Computed values

formula & case & functional & remark & shortest bond length O-Hf [Å] & longest bond length O-Hf [Å] & bond length O-C (to the adsorbate) [Å] \\
\hline
hydroxylated m-HfO$_2$($\bar{1}$11) with terminal and bridging OH coverages of 2.3 and 2.3 nm⁻² & surface O atom (bonded to 2 Hf, and to C of the adsorbate; 0.5 Å below the adsorbate-free surface's top heavy atom) beside intact adsorbed hexafluoroacetylacetone (enol), coverage 0.76 per nm² & r²SCAN+rVV10 & at best metastable, as a reacted form is lower; a bond of the surface opens & 2.21 & 2.25 & 1.38 \\